Calculated properties

[r²SCAN molecular dynamics] reconstruction of clean monoclinic HfO2(001) in which 2 F were then put in place of O at 11.4 per nm², recoil ejection of HfF from the surface, E_kick = 20.23 eV away from the surface along its normal, on HfF as a whole incl. bridging ligands, single run, 2 Hf-O, 4 Hf-F and 1 F-Hf anchoring bonds, Hf 1.22 Å below the topmost atom, 1.06 nm² cell, 0 K, fragment tracked as kicked atoms with attached ligands, dissociated ones removed (remark: may be off, as the trajectory didn't conserve energy well): height of the departing fragment above its starting position at 13.36 fs = 0.58 angstrom, height of the departing fragment above its starting position at 24.59 fs = 1.02 angstrom, height of the departing fragment above its starting position at 39.11 fs = 1.53 angstrom, height of the departing fragment above its starting position at 55.69 fs = 2.02 angstrom, height of the departing fragment above its starting position at 76.81 fs = 2.53 angstrom, height of the departing fragment above its starting position at 101.27 fs = 3.01 angstrom